Sr2HoTaO6 (space group Fm-3m); r²SCAN; ion-clamped dielectric constant (r²SCAN) 4.04
CuZnO₃H₃Cl (space group P2₁/m, No. 11); r²SCAN+U+rVV10; enthalpy of formation -1.2 eV per atom
CdCu₂SiTe₂Se₂ (space group C2, No. 5); r²SCAN+rVV10; modulus of rigidity (G) 24 GPa; Young's modulus E 65 GPa
ordered Mg₀.₈Cd₀.₂Se (space group P3m1, No. 156); DD-RSH-CAM with spin-orbit coupling; calculated Eg 3.4 eV